Crystal; Space group; Case; lab value; Method; Remark; Result
In5Sn2Bi4; P2/m; (001) surface, 11.0 Å film; -; DFT-PBEsol; -; surface energy γ 0.38 J/m^2
Rh4PdGa5; P4/mmm; (110) face, d_slab = 8.4 Å; -; DFT-PBEsol; -; surface energy γ 1.42 J/m^2
ScAuIn; P63/mmc; (10-10) face, d_slab = 16.5 Å; -; SOGGA; -; density of states within about 0.2 eV of the Fermi energy 0.611 states/eV per atom
KMgSbCl6; P312; (11-20) face, d_slab = 10.0 Å; -; DFT-PBEsol; -; electron affinity (EA) 3.79 eV
Ba2TeH2; I4/mmm; -; -; PET-OMAD-S (machine-learned potential); without LO-TO splitting; highest optical phonon frequency at Γ 792 cm⁻¹
Sr3Pd2As3; P21/m; Vac_{Pd}^{0}, 32 atoms/cell; -; OFR2; -; density of states within about 0.4 eV of the Fermi energy 0.366 states/eV per atom
InSnI3; Cmcm; Cl_{I} (site 2 of 2), site fraction 1/18; -; DFT-HSE06; -; energy of substitution -0.51 eV
LaBrI2; Cmcm; sheet, 2 layers; -; rVV10; -; ionization potential 6.32 eV
palladium ditelluride (PdTe2); P-3m1; Cl_{Te}, site fraction 1/36; -; DFT-r2SCAN; doubtful: the k-mesh, or the interpolation on it, may be too coarse; "lattice parameter a 4.068 Å; c-axis lattice parameter 5.221 Å"
Nb5W4Mo; P4/mmm; (101) surface, 9.4 Å film; -; DFT-PBEsol; -; computed E_g 0.00 eV
WRh; P4/mmm; (110) face, d_slab = 5.8 Å; -; r2SCAN+rVV10; -; work function φ 4.73 eV
RbAg2PS2Se2; C2; Zn_{Ag}, site fraction 1/8; -; DFT-HSE06; -; "computed largest energy gap near the Fermi level 0.997 eV; computed E_gap (HOMO-LUMO) 0.997 eV; total spin moment m_s of the cell 1 Bohr magnetons; largest atomic spin magnetic moment 0.291 Bohr magnetons"
K2TlBr3; Immm; -; -; DFT-PBEsol; -; mean atomic volume 35.1 Å³ per atom
Hg2AlGa3Se4Te4; C2; -; -; DFT-r2SCAN; -; "hole eff. mass (directional harmonic avg.) 0.267 mₑ; mixing energy relative to HgGa2Se2Te2 and HgAl2Se2Te2 in the C2 structure 0.958 meV per atom"
Ba2PdCuAl6; R-3m; Al_{Cu}^{0}, 40 atoms/cell; -; TASK; -; density of states within about 0.4 eV of the Fermi energy 0.244 states/eV per atom
Pd4BiAs3; Imm2; -; -; PET-MAD-S 1.6 (machine-learned potential); without LO-TO splitting; highest optical phonon frequency at Γ 215 cm⁻¹
Ti3NbS8; P-3m1; -; -; DFT (LDA); -; "density of states within about 0.4 eV of the Fermi energy 0.371 states/eV per atom; mixing energy relative to TiS2 and NbS2 in the P-3m1 structure -0.523 meV per atom"
HfCoNi4; F-43m; Cu_{Ni}, site fraction 1/16; -; DFT-r2SCAN; -; "lattice parameter a 6.651 Å; ⟨d_NN⟩ (dopant site, 6-fold coordination) 2.360 Å; relative variation of the volume per atom 0.349 %"
Ba2Ag6As5; I4/mmm; (101) face, d_slab = 13.4 Å; -; DFT-PBEsol; -; surface energy γ 0.71 J/m^2
NiCu2Zn3; P-3m1; Pt_{Cu} (site 3 of 3), site fraction 1/12; -; r2SCAN+SOC; -; density of states within about 0.4 eV of the Fermi energy 0.347 states/eV per atom
Y2RhCoC; P4/mmm; -; -; DFT-HSE06; -; density of states within about 0.4 eV of the Fermi energy 0.395 states/eV per atom
actinium oxide (Ac2O3); P-3m1; Vac_{Ac}^{0}, actinium-rich, 30 atoms/cell; -; DFT-r2SCAN; -; defect formation energy 12.97 eV
CoSBr; C2/m; sheet, 2 layers; -; r2SCAN+rVV10; -; ionization potential 5.96 eV
U2Ni2Sn; P4/mbm; -; -; DFT (LDA); -; magnetic moment 0.28 μB per atom
alpha-NaHg; -; -; formation enthalpy = -11 kcal/mol; DFT (LDA); doubtful: it includes the strain energy of another functional's geometry; ΔH_f -0.28 eV/atom
Cs4FeO3; P-1; Au substituting for Fe, 1 in 4; -; DFT-PBEsol; -; computed E_gap (HOMO-LUMO) 0.196 eV
Ag2SiS3; Cmc21; -; -; DFT-r2SCAN; -; hole eff. mass (directional harmonic avg.) 0.984 mₑ
CaNiO; P42/mmc; -; -; DFT-PBEsol; -; "lattice parameter a 3.590 Å; c-axis lattice parameter 6.553 Å; theoretical density 4.514 g/cm³; average nearest-neighbor distance ⟨d_NN⟩ 2.007 Å; average distance from Ni to its 2 nearest neighbors 1.795 Å"
ordered Zr0.5Ti0.5I2.5Br0.5; Cm; -; -; DFT-r2SCAN; doubtful: it includes the strain energy of another functional's geometry; mixing energy relative to Zr2I5Br and Ti2I5Br in the Amm2 structure -13.14 meV per atom
V4AuAlC2; P-6m2; Au_{Al}^{0}, 32 atoms/cell; -; DFT (LDA); -; density of states within about 0.4 eV of the Fermi energy 0.573 states/eV per atom
Ta4IrCo; P4/mcc; -; -; DFT-PBEsol; -; "c33 431.1 GPa; c44 82.07 GPa; Hill-averaged Poisson ratio 0.347; v_L (polycrystal) 4.643 km s⁻¹; S-wave velocity of the polycrystalline material 2.245 km s⁻¹; Debye characteristic temperature from elastic data 297.6 K"
TiNb2N3; P-6m2; -; -; optB88-vdW; -; density of states within about 0.4 eV of the Fermi energy 0.452 states/eV per atom